Simulation summary

Task: estimate the PET-MAD-S 1.6 (machine-learned potential) result for Sr2PdH4 in I4/mmm.
Answer: K_0 38 GPa

Q: What does r2SCAN give for C₂₀H₁₄MnO₁₀ in P1̄?
A: The maximum local spin moment is 4.340 Bohr magnetons.

Q: What does HSEsol give for titanium zirconium molybdenum telluride (Ti₂ZrMoTe₈) in P2/m?
A: The computed VBM–CBM gap is 0.0 eV.

Task: estimate the HSE06 result for the Sc-Ni-Cu compound ScNi₄Cu in F4̄3m (remark: doubtful: it includes the strain energy of another functional's geometry).
Answer: formation energy from the elements -0.2 eV atom⁻¹

Task: estimate the SCAN+rVV10 result for nickel silver fluoride (NiAgF₄) in C2/m (on the lattice of PdAgF4).
Answer: magnetization M 0.2 μB per atom

Q: What does HSE06 give for potassium calcium tin selenide (K₂CaSnSe₄) in P2/m?
A: The computed min. direct gap is 0.802 eV.

Task: estimate the TM result for Al₂In₃P₃Sb₂ in Imm2.
Answer: onset of the high-absorption region (α ≥ 10/μm) 2.145 eV, reflectance at 589 nm 37.22 %, index of refraction n for 589 nm light 4.082, imaginary refractive index (589 nm) 0.425, index of refraction n for 193 nm light 1.053 and imaginary refractive index (193 nm) 2.338

Task: estimate the MACE-MPA-0 (machine-learned potential) result for the Ni-Ag-In compound Ni₂AgIn₄ in R3̄m.
Answer: elastic tensor component C44 28.10 GPa, Hill-averaged Poisson ratio 0.330, longitudinal wave velocity of the polycrystalline aggregate 3.473 km/s, polycrystalline transverse sound velocity 1.750 km/s and Debye temperature (elastic) 212.7 K

Q: What does MACE-MPA-0 (machine-learned potential) give for Ca5BiPO2 in Cm?
A: The shear modulus (VRH average) is 24.86 GPa, the Young's modulus (Voigt–Reuss–Hill average) is 63.66 GPa, the Hill-averaged Poisson ratio is 0.280, the longitudinal wave velocity of the polycrystalline aggregate is 4.665 km/s, the polycrystalline transverse sound velocity is 2.578 km/s and the Debye temperature (elastic) is 299.4 K.

Q: What does r2SCAN give for magnesium tin fluoride (MgSnF₆) in P3̄1c?
A: The mean atomic volume is 13 A^3/atom.

Q: What does SevenNet-0 (machine-learned potential) give for Y3Pt2Ni3 in P-62m (remark: without LO-TO splitting)?
A: The maximum zone-center phonon frequency (no LO-TO splitting) is 246 1/cm.

Q: What does PET-OMat-S (machine-learned potential) give for lanthanum indium sulfide (LaInS₂) in R3̄m?
A: The mean atomic volume is 29 A^3/atom.

Q: What does r2SCAN give for NbSe in P63/mmc (on the lattice of NbS)?
A: The avg. NN distance r_NN is 2.522 Å and the average nearest-neighbor distance at the 6-coordinate Se site is 2.522 Å.

Task: estimate the SevenNet-0 (machine-learned potential) result for Ge2SeTe in Cm (+1.5% biaxial strain in the (001) plane).
Answer: strain energy per atom 1.402 meV per atom and mean biaxial stress (tension positive) 0.547 GPa

Task: estimate the PBE0 result for Ge₂In₂O₇ in Fd3̄m (+1.5% biaxial strain in the (111) plane, other dimensions held).
Answer: computed min. direct gap 3.594 eV
In experiments on unstrained Ge2In2O7 (C2/m), the band gap is 4.43 eV.

Q: What does r2SCAN give for copper scandium indium oxide (Cu₂ScInO₄) in R3̄m?
A: The elastic tensor component C33 is 373.2 GPa, the elastic tensor component C44 is 19.91 GPa, the Hill-averaged Poisson ratio is 0.361, the longitudinal wave velocity of the polycrystalline aggregate is 6.082 km/s, the polycrystalline transverse sound velocity is 2.833 km/s and the Debye temperature (elastic) is 402.1 K.

Task: estimate the r2SCAN result for HgMg₃S₂Te₂ in R3m (remark: doubtful: it includes the strain energy of another functional's geometry).
Answer: formation energy from the elements -1.0 eV atom⁻¹

Q: What does PET-OMat-S (machine-learned potential) give for Sr4BaS5 in I4/mmm?
A: The formation energy from the elements is -2.1 eV atom⁻¹.

Q: What does HSE06 give for YTiZrIr2 in I-4m2 (remark: without LO-TO splitting)?
A: The maximum zone-center phonon frequency (no LO-TO splitting) is 278 1/cm.

Task: estimate the r2SCAN result for SrLu2HfO6 in R-3 (-2% biaxial strain in the (0001) plane).
Answer: harmonic average of the effective mass of holes over crystal directions 3.110 m_0

Q: What does MACE-MPA-0 (machine-learned potential) give for titanium cobalt phosphide (TiCo₂P₂) in I4/mmm?
A: The shear modulus (VRH average) is 71.93 GPa, the Young's modulus (Voigt–Reuss–Hill average) is 193.4 GPa, the elastic tensor component C11 is 349.1 GPa, the elastic tensor component C12 is 114.3 GPa, the elastic tensor component C13 is 142.2 GPa and the elastic tensor component C33 is 367.5 GPa.

Q: What does r2SCAN+SOC give for the Ag-In-Bi compound Ag₈In₃Bi in R3m (remark: doubtful: the k-mesh, or the interpolation on it, may be too coarse)?
A: The DOS within ~0.4 eV of E_F is 0.291 states/eV per atom.

Task: estimate the PBEsol result for the La-Zn-Hg compound La₃Zn₂Hg₄ in C2/m (on the lattice of La3Zn2In4).
Answer: avg. NN distance r_NN 2.885 Å and mean first-shell distance ⟨R⟩ for the Hg site 3.132 Å

Task: estimate the PBEsol result for SScSe in P1̄ (remark: doubtful: the gap is so narrow that the bands may be inverted).
Answer: electron band mass 0.07 m_0